Computed values

## half-monolayer (2×1) phase of O in triply coordinated sites on W(110), surface W atom (bonded to 2 O and 10 W, and to S of the adsorbate; 1.1 Å below the adsorbate-free surface's top heavy atom) beside reacted EtSH (split into C2H5S (on W) and H (on W)), 0.88 nm⁻² coverage
RPBE ΔSCF on r²SCAN+rVV10 geometries results
remark: its lab check passed, but had no case like this; other products may be lower
W 4f7/2 core-level binding energy (CLBE, Fermi-level reference, aligned to one measured peak): 31.84 eV
XPS chemical shift of W 4f7/2 from the substrate component: 0.45 eV